Computed values

crystal & space group & case & functional & remark & result \\
\hline
Al(CH₃)₂Cl(ads) → Al(CH₃)Cl(ads) + CH₃(ads) on the Al-terminated (110) surface of Al₃Ta at a CH₃ precoverage of 8.6 nm⁻² & - & cell cross-section 1.4 nm^2 & harmonic transition-state theory on rev-vdW-DF2 & this method missed its lab check on clean surfaces' barriers; the layer has a lower arrangement that the search missed; the layer rearranges into a higher form than its reference, and a lower one may exist; may be too fast, as any rise to the separated fragments isn't counted & log10 of the rate constant of the forward reaction in s⁻¹ at 200 °C -21.6; log10 of the rate constant of the forward reaction in s⁻¹ at 300 °C -16.2; log10 of the rate constant of the forward reaction in s⁻¹ at 400 °C -12.4; log10(s_r) at 300 °C, with s_r the reactive sticking coefficient without blocking by the layer -29.0 \\
β-gallia & - & O self-interstitial, spin state with total moment 1 μB for defect charge +1 and 0 μB for defect charge 0 & HSE06 + one-dimensional multiphonon theory & the host also self-traps holes; such values missed their lab check badly, and real capture can be far faster & hole trapping cross-section at room temperature, direct multiphonon mechanism, trap charge 0 before capture 2.9e-15 cm²; hole trapping cross-section at 150 K, direct multiphonon mechanism, trap charge 0 before capture 4.6e-15 cm²; hole trapping cross-section at 450 K, direct multiphonon mechanism, trap charge 0 before capture 2.1e-15 cm²; hole capture coefficient C_p at room temperature by direct multiphonon capture, initial charge state 0 1.7e-08 cm³/s; E_a(σ_p) near 300 K, q = 0 before capture -0.02 eV \\
trinickel silicide (Ni₃Si) & Pm3̄m & Ta diffusing by the vacancy mechanism, replacing nickel, with a nickel-site vacancy as its partner & PBEsol on r2SCAN geometries & the same calculation in r2SCAN missed its lab check; an upper bound & Q at fixed vacancy concentration 0.75 eV \\
polar o-Hf₀.₅Zr₀.₅O₂ co-doped on the cation sublattice with Al (3.12%) and P (3.12%) & - & zero external stress, one Hf₁₅Zr₁₅AlPO₆₄ SQS supercell, one domain, index 1 for the long axis and 3 for the polar axis, pointing along P relative to fluorite & PBEsol & not checked against measurements & film piezoelectric modulus d33,f under substrate clamping, along c -3.63 pm/V \\
Ar at the Cu(111)/β-Si₃N₄(0001) coincidence interface & - & solute substitution for Cu at a distance of 0.7 Å from the interface plane, one solute per 0.50 nm², 9:1 surface-cell coincidence, 0° rotation, strain on Si₃N₄ -0.3% and -0.3% & r2SCAN & not checked against measurements; an idealized interface, with no sites tried inside the Si3N4 & ΔE_seg (bulk Cu substitutional reference, negative = exothermic segregation) -1.77 eV \\
cleavage of the Si–O bond by H₂SO₄ in water for the Si(OSiH₃)₂F-OSiH₃ cluster model of SiO₂ & - & associative reaction path, 1 M etchant as a preformed complex, 3 added explicit waters & r2SCAN-D4/SMD//B3LYP-D4 & this method missed its lab check & free energy of the third transition state (Si-O bond breaking) with respect to the isolated reactants at 25 °C 74.7 kJ/mol \\
the reaction chd* → cyclo[CH2CHCHCHCHCH]* + H* on Ir(111) precovered with 1.9 (MeCp) per nm² & - & 1.61 nm² cell, chd: 1,3-cyclohexadiene & RPBE//rev-vdW-DF2 & the clean surface's cell may differ in width & change in transition-state energy from the clean surface, with both energies relative to the gas 0.95 eV \\
hydroxylated (111) surface of MgO bearing 13.1 bridging OH groups per nm², following replacement of 1.1 of these groups per nm² with fluorine & - & 0.92 nm^2 surface supercell & HSE06//r2SCAN+rVV10 & - & modification-induced vacuum level shift, measured against the potential deep inside the slab 0.29 eV \\
θ-aluminium oxide & - & Hf-on-Al substitution adjacent to a Hf-on-Al substitution, charge +1, spin 1/2, on the Al site with 6 O at a mean 1.93 Å and the Al site with 6 O at a mean 1.93 Å, about Cs symmetry, nucleus: O with 2 Al at 1.79 to 1.94 Å and 2 Hf at 2.15 to 2.16 Å, 2.15 Å from the atom with the most spin & HSE06 & - & smallest-magnitude principal value of the ¹⁷O hyperfine tensor 5.20 MHz; intermediate-magnitude principal value of the ¹⁷O hyperfine tensor -6.32 MHz; ¹⁷O HFC principal value A_ii (greatest in magnitude) 8.28 MHz; core-polarisation term of the isotropic ¹⁷O HFCC 0.51 MHz \\
monoclinic hafnium dioxide & P2₁/c & Mg-on-Hf substitution adjacent to a Ta-on-Hf substitution, charge 0, spin 1/2, about C1 symmetry, nucleus: O with 1 Mg at 2.16 Å and 2 Hf at 2.17 to 2.23 Å, with the most spin & HSE06 & this charge is never the stable one & spin-up minus spin-down p occupation in the atom's PAW sphere 0.689 electrons \\
low quartz (silicon dioxide) & - & Ge-on-Si substitution adjacent to a Cu interstitial defect, charge 0, spin 1/2, about C1 symmetry, nucleus: Cu with 2 O at 1.93 to 1.98 Å and 1 Ge at 2.33 Å, part of the defect and with the most spin & DD-PBE0 on HSE06 geometries & not checked against measurements; this charge is never the stable one & ⁶³Cu quadrupole coupling constant C_Q 41.8 MHz \\
PF₃ on the Ni/Si-terminated NiSi(010) surface (b < a < c setting) & - & - & rev-vdW-DF2 & - & vibrational zero-point energy change accompanying adsorption 0.05 eV; q_ads (Bader) -0.07 e; work function change upon adsorption at one adsorbate per 1.16 nm² 0.12 eV; highest harmonic vibrational frequency of the adsorbate 816 cm-1 \\
amorphous In-Ga-Zn oxide (In:Ga:Zn = 4:1:1) & - & In atom (bonded to 6 O; 3.97 Å from the defect) at an O vacancy with one H 4.2 Å away (charge -1; as H on metal; the missing O was bonded to 1 In and 2 Ga; the metals nearest to the vacant site are Zn at 1.7 Å, In at 1.8 Å, In at 2.3 Å, In at 2.4 Å and Ga at 3.5 Å) & LAK on r2SCAN geometries & such values missed their lab check, which had only other elements; a learned potential made the glass; metals trap two of the electrons, and in HSE06 such forms are almost never as stable as charge +1 & ¹¹⁵In quadrupolar coupling constant C_Q -177 MHz \\
amorphous In-Ga oxide (In:Ga = 2:1) & - & In atom (neighbours O at 2.08, 2.10, 2.20 and 2.25 Å; H at 1.79 Å; nearest metal In at 3.17 Å; 1.79 Å from the defect) at interstitial H (charge -1; as H on metal; nearest metals In at 1.8 Å, In at 2.3 Å, Ga at 2.5 Å, In at 3.2 Å and Ga at 3.5 Å) & r2SCAN ΔSCF & not checked against measurements; a learned potential made the glass; usually not the lowest form at this charge; without the cell's charged background, about 0.2 eV higher per unit of positive charge & ΔBE(In 3d) relative to the In mean in the defect-free film -0.59 eV \\
bare tetragonal W2N(001), of the β-Mo2N type & - & etch step *NH + HCl(g) → Cl (on 2 W) + *NH-H (HCl splitting its H-Cl bond; once the site has reacted with 1 HCl), 1.46 nm² cell & transition-state theory on RPBE//r2SCAN+rVV10 & not checked against measurements; a barrierless path may exist; a higher saddle may lie on the way; a lower path may exist; its electronic state is in doubt; the reference surface relaxed to a lower form; the saddle covers only a later part of the step; the surface is metastable, as it has a lower form & lg k from the beginning of the path, k in s⁻¹, at 25 °C -12.9; lg k from the beginning of the path, k in s⁻¹, at 250 °C -1.7; lg k from the beginning of the path, k in s⁻¹, at 600 °C 4.2 \\
molybdenum (Mo) & Im3̄m & defect pair of tungsten and off-center fluorine, each replacing one molybdenum atom,, 108-site cell, d_pair = 4.29 Å, site-to-site distance 5.23 Å, 1 host neighbor in common, CN(F–Mo) = 5 & r2SCAN & this method missed its lab check on indium's pairs in Cu and Ag; may include binding to the vacancy beside F & binding energy (positive for attraction) 0.000 eV \\